DFT results

calcium palladium silicide (CaPdSi) in P2_1/c | DFT (PBEsol) | electron-phonon-coupling-weighted log-average phonon energy 14.7 meV | λL (clean limit) 80 nm | ξ_clean 615 nm | λep⟨(ħω)²⟩ 196 meV²
rock-salt TiC in Fm-3m, spin-orbit: if heavy | DFT (r2SCAN) | electron-phonon-coupling-weighted log-average phonon energy 49.7 meV | electron–phonon coupling constant times mean square phonon energy (r2SCAN, including any spin–orbit correction) 688 meV²
Ba2Zn6Ge3 in P-62m | DFT (PBEsol) | electron-phonon-coupling-weighted log-average phonon energy 10.2 meV | λL (clean limit) 88 nm | ξ_clean 470 nm | λep⟨(ħω)²⟩ 80 meV²
titanium niobium boride (TiNbB) in Cmcm | DFT (PBEsol) | electron-phonon-coupling-weighted log-average phonon energy 21.6 meV | λL (clean limit) 46 nm | ξ_clean 80 nm | Fermi-surface variation of the superconducting energy gap Δ 49 % | λep⟨(ħω)²⟩ 496 meV²
YB2C2 in P4/mbm | DFT (PBEsol) | electron-phonon-coupling-weighted log-average phonon energy 38.2 meV | λL (clean limit) 45 nm | ξ_clean 700 nm | Fermi-surface variation of the superconducting energy gap Δ 31 % | λep⟨(ħω)²⟩ 1240 meV²
Sc8C2N3 in C2/m | DFT (PBEsol) | electron-phonon-coupling-weighted log-average phonon energy 37.5 meV | λep⟨(ħω)²⟩ 274 meV²
niobium monoxide (NbO) in Pm-3m | DFT (PBEsol) | electron-phonon-coupling-weighted log-average phonon energy 26.7 meV | λL (clean limit) 43 nm | ξ_clean 419 nm | Fermi-surface variation of the superconducting energy gap Δ 97 % | λep⟨(ħω)²⟩ 496 meV²
Nb4GaB in Cmcm, spin-orbit: if heavy | DFT (r2SCAN) | electron-phonon-coupling-weighted log-average phonon energy 19.8 meV | clean-limit London penetration depth (r2SCAN, with any spin-orbit correction) 73 nm | ξ0 (clean limit, r2SCAN + any SOC correction) 382 nm | electron–phonon coupling constant times mean square phonon energy (r2SCAN, including any spin–orbit correction) 257 meV²
cubic Laves phase lanthanum dialuminide in Fd-3m | DFT (PBEsol) | electron-phonon-coupling-weighted log-average phonon energy 14.9 meV | λL (clean limit) 67 nm | ξ_clean 128 nm | Fermi-surface variation of the superconducting energy gap Δ 25 % | λep⟨(ħω)²⟩ 222 meV²
NdCu4Be in P-6m2 | DFT (PBEsol) | electron-phonon-coupling-weighted log-average phonon energy 13.1 meV | λL (clean limit) 48 nm | ξ_clean 250 nm | Fermi-surface variation of the superconducting energy gap Δ 49 % | λep⟨(ħω)²⟩ 215 meV²
Zr9TiIn2 intermetallic in Pmmm | DFT (PBEsol) | electron-phonon-coupling-weighted log-average phonon energy 12.9 meV | λL (clean limit) 81 nm | ξ_clean 37 nm | Fermi-surface variation of the superconducting energy gap Δ 19 % | λep⟨(ħω)²⟩ 182 meV²
scandium ruthenium phosphide (Sc2Ru12P7) in P-6 | DFT (PBEsol) | electron-phonon-coupling-weighted log-average phonon energy 23.1 meV | λL (clean limit) 121 nm | ξ_clean 222 nm | λep⟨(ħω)²⟩ 367 meV²
calcium titanium nitride (CaTi2N3) in P-3m1 | DFT (PBEsol) | electron-phonon-coupling-weighted log-average phonon energy 33.1 meV | λL (clean limit) 63 nm | ξ_clean 57 nm | Fermi-surface variation of the superconducting energy gap Δ 27 % | λep⟨(ħω)²⟩ 1044 meV²
Fe2P-type Pd2Ge | DFT (PBEsol) | electron-phonon-coupling-weighted log-average phonon energy 9.4 meV | λep⟨(ħω)²⟩ 53 meV²
technetium silicide (Tc2Si) in I4/mmm | DFT (PBEsol) | electron-phonon-coupling-weighted log-average phonon energy 25.3 meV | λL (clean limit) 39 nm | ξ_clean 744 nm | Fermi-surface variation of the superconducting energy gap Δ 61 % | λep⟨(ħω)²⟩ 338 meV²
TiIrGe in Pnma | DFT (PBEsol) | electron-phonon-coupling-weighted log-average phonon energy 14.3 meV | λL (clean limit) 101 nm | ξ_clean 27 nm | Fermi-surface variation of the superconducting energy gap Δ 28 % | λep⟨(ħω)²⟩ 257 meV²
KAgCd intermetallic in Imma | DFT (PBEsol) | electron-phonon-coupling-weighted log-average phonon energy 7.3 meV | λep⟨(ħω)²⟩ 21 meV²
hafnium zirconium nitride (Hf4ZrN5) in R3m | DFT (r2SCAN) | electron-phonon-coupling-weighted log-average phonon energy 19.9 meV | r2SCAN London penetration depth λL in the clean limit 79 nm | coherence length ξ of the defect-free superconductor calculated with the r2SCAN functional 13 nm | Fermi-surface variation of the superconducting energy gap Δ calculated with r2SCAN 64 % | twice the first moment of the Eliashberg function α²F(ω) in r2SCAN 1361 meV²
Zr3Ru intermetallic in P4/mmm | DFT (PBEsol) | electron-phonon-coupling-weighted log-average phonon energy 16.3 meV | λL (clean limit) 49 nm | ξ_clean 248 nm | Fermi-surface variation of the superconducting energy gap Δ 58 % | λep⟨(ħω)²⟩ 169 meV²
ZrCu2Zn intermetallic in Fm-3m | DFT (PBEsol) | electron-phonon-coupling-weighted log-average phonon energy 10.9 meV | λep⟨(ħω)²⟩ 72 meV²
indium (In) in Fm-3m, spin-orbit: if heavy | DFT (r2SCAN) | electron-phonon-coupling-weighted log-average phonon energy 4.5 meV | clean-limit London penetration depth (r2SCAN, with any spin-orbit correction) 29 nm | ξ0 (clean limit, r2SCAN + any SOC correction) 128 nm | spread of the SC gap Δ(k) over the FS (r2SCAN, incl. any SOC correction) 26 % | electron–phonon coupling constant times mean square phonon energy (r2SCAN, including any spin–orbit correction) 63 meV²
Ti3C2N in P-3m1 | DFT (r2SCAN) | electron-phonon-coupling-weighted log-average phonon energy 45.7 meV | twice the first moment of the Eliashberg function α²F(ω) in r2SCAN 944 meV²
Ti2GeN in P63/mmc | DFT (PBEsol) | electron-phonon-coupling-weighted log-average phonon energy 29.0 meV | λL (clean limit) 45 nm | ξ_clean 1285 nm | λep⟨(ħω)²⟩ 576 meV²
Mg6Rh5Au intermetallic in Cmmm | DFT (PBEsol) | electron-phonon-coupling-weighted log-average phonon energy 14.3 meV | λep⟨(ħω)²⟩ 53 meV²
lanthanum platinum arsenide (La2Pt8As) in Amm2 | DFT (PBEsol) | electron-phonon-coupling-weighted log-average phonon energy 10.8 meV | λep⟨(ħω)²⟩ 46 meV²
titanium niobium boride (TiNbB2) in Amm2 | DFT (PBEsol) | electron-phonon-coupling-weighted log-average phonon energy 39.4 meV | λep⟨(ħω)²⟩ 684 meV²
Nd5AsSe4 in Immm, spin-orbit: if heavy | DFT (r2SCAN) | electron-phonon-coupling-weighted log-average phonon energy 10.8 meV | clean-limit London penetration depth (r2SCAN, with any spin-orbit correction) 45 nm | ξ0 (clean limit, r2SCAN + any SOC correction) 487 nm | spread of the SC gap Δ(k) over the FS (r2SCAN, incl. any SOC correction) 67 % | electron–phonon coupling constant times mean square phonon energy (r2SCAN, including any spin–orbit correction) 92 meV²
BaCa6Mg6 intermetallic in Immm | DFT (PBEsol) | electron-phonon-coupling-weighted log-average phonon energy 10.3 meV | λep⟨(ħω)²⟩ 71 meV²
CaMg4Ga2 intermetallic in P4_2/mnm | DFT (PBEsol) | electron-phonon-coupling-weighted log-average phonon energy 10.7 meV | λL (clean limit) 72 nm | ξ_clean 136 nm | Fermi-surface variation of the superconducting energy gap Δ 55 % | λep⟨(ħω)²⟩ 164 meV²
Lu3P2Se in P-3m1 | DFT (r2SCAN) | electron-phonon-coupling-weighted log-average phonon energy 16.8 meV | twice the first moment of the Eliashberg function α²F(ω) in r2SCAN 86 meV²
NiZnAl4 in P4/mmm, spin-orbit: if heavy | DFT (r2SCAN) | electron-phonon-coupling-weighted log-average phonon energy 24.8 meV | electron–phonon coupling constant times mean square phonon energy (r2SCAN, including any spin–orbit correction) 249 meV²
HfTa6Mo5 intermetallic in Immm | DFT (r2SCAN) | electron-phonon-coupling-weighted log-average phonon energy 15.3 meV | r2SCAN London penetration depth λL in the clean limit 42 nm | coherence length ξ of the defect-free superconductor calculated with the r2SCAN functional 554 nm | twice the first moment of the Eliashberg function α²F(ω) in r2SCAN 156 meV²